quadruple perovskite CaCu3Mn4O12 (Im-3) by r²SCAN → total magnetic moment per atom 0.45 Bohr magnetons per atom
BeNi2Ta (Fm-3m, cubic) by PBE → total magnetic moment per atom 0.00 Bohr magnetons per atom
HfFeSr2O6 (I-4c2, tetragonal) by PBE+U → total magnetic moment per atom 0.40 Bohr magnetons per atom
CoSiP (Pmn2_1, orthorhombic) by r²SCAN → total magnetic moment per atom 0.05 Bohr magnetons per atom